Calculated properties

MgReN$_{2}$ (No. 194) was studied in DFT (r2SCAN), where its density equals 10.18 g/cm³, its cohesive energy equals 5.14 eV/atom and its states at Fermi level equals 0.66 per eV per atom.